First-principles data

The (112̄0) face of LaY in #187 (7.1 Å slab) was studied in LDA, where its mean nearest-neighbor separation equals 3.407 Å, its geometric slab thickness excluding atomic radii equals 5.425 Å and its minimum nearest-neighbour distance equals 3.390 Å.

Within PBE, the (010) face of InGaPAs in #8 (8.3 Å slab) is found to have a mean nearest-neighbor separation of 2.446 Å, a geometric slab thickness excluding atomic radii of 6.852 Å and a minimum nearest-neighbour distance of 2.347 Å.